[r²SCAN+rVV10] clean (0001) surface of ruthenium, full inhibitor layer of pyridine (bound by pyridine → pyridine*), in-plane cell area 1.57 nm², areal density of 2.5 molecules/nm²: mean length of the C-Ru bonds to the surface = 2.27 Å, mean length of the N-Ru bonds to the surface = 2.14 Å, mean Bader charge of a molecule's largest adsorbed fragment = -0.67 e, change in the cell's dipole moment from the uninhibited surface (positive if its positive end points outward) = 1.15 e Å